Computed values

formula  case  theory  remark  result
the reaction cyclo[CCHCHCHCH]* → cyclo[CCCHCHCH]* + H* on Si-terminated TaSi2(10-12)  -  optB88-vdW//rev-vdW-DF2  the same calculation in rev-vdW-DF2 missed its lab check  activation barrier from the adsorbed reactant 1.01 eV
CNH_ad → NH_ad + C_ad step on the Ru/Si-terminated RuSi(110) slab (CsCl-type lattice)  -  rev-vdW-DF2  this method missed its lab check  activation barrier from the adsorbed reactant 1.90 eV
dissociation of Ta(NH3)Br4* into Ta(NH3)Br3* and Br* on N-terminated ε-TaN(10-11)  -  RPBE//rev-vdW-DF2  the top lies below the separated reactants or products  activation barrier from the adsorbed reactant -0.01 eV
reaction ScCp2* → Sc(Cp)* + (Cp)* on Al/Sc-terminated Al3Sc(111)  -  r²SCAN+rVV10//rev-vdW-DF2  the same calculation in rev-vdW-DF2 missed its lab check  activation barrier from the adsorbed reactant 0.66 eV
dissociation step *CCC → *C2 + *C on the (110) facet of NiAl terminated by both Al and Ni  -  optB88-vdW//rev-vdW-DF2  the same calculation in rev-vdW-DF2 missed its lab check  activation barrier from the adsorbed reactant 1.22 eV
bond scission of adsorbed BI3 that gives BI2* and I* on copper (111)  -  optB88-vdW//rev-vdW-DF2  the same calculation in rev-vdW-DF2 missed its lab check  activation barrier from the adsorbed reactant 0.00 eV; energy of the transition state relative to the gas-phase reactant -1.84 eV
SiH2F(ads) → SiHF(ads) + H(ads) on Si-terminated NbSi2(10-12)  -  r²SCAN+rVV10//rev-vdW-DF2  the same calculation in rev-vdW-DF2 missed its lab check; further bonds break past the saddle  activation barrier from the adsorbed reactant 0.14 eV
bond scission of adsorbed CH3CHCHC(CH3)O that gives CH3CCHC(CH3)O* and H* on molybdenum (110)  -  rev-vdW-DF2  this method missed its lab check  activation barrier from the adsorbed reactant 0.31 eV; energy of the transition state relative to the gas-phase reactant -2.75 eV
CH2C(C)C(C)CH2O* dissociation to CH2C(C)C(C)CH2* + O* on O/Ru(0001) with an initial coverage of 11.8 O atoms/nm²  slab area 1.02 × 10⁻¹⁴ cm² per cell  r²SCAN+rVV10//rev-vdW-DF2  the same calculation in rev-vdW-DF2 missed its lab check on clean surfaces' barriers  activation barrier from the adsorbed reactant 0.84 eV; reverse activation barrier from the separately adsorbed products 1.62 eV; energy of the transition state less that on the clean surface, both relative to the gas 3.65 eV
CH3CCHCCH* dissociation into CH3CCHC* and CH* on the Ni/Si-terminated NiSi(111) surface  -  RPBE//rev-vdW-DF2  -  activation barrier from the adsorbed reactant 1.58 eV
bromine transfer from adsorbed SiBr2I to the Si-terminated HfSi(210) surface (b < c < a setting) to form adsorbed SiBrI  -  optB88-vdW//rev-vdW-DF2  the same calculation in rev-vdW-DF2 missed its lab check  activation barrier from the adsorbed reactant 0.06 eV
bond scission of adsorbed CH3F that gives CH3* and F* on tungsten (110)  -  optB88-vdW//rev-vdW-DF2  the same calculation in rev-vdW-DF2 missed its lab check  activation barrier from the adsorbed reactant 0.75 eV; energy of the transition state relative to the gas-phase reactant 0.37 eV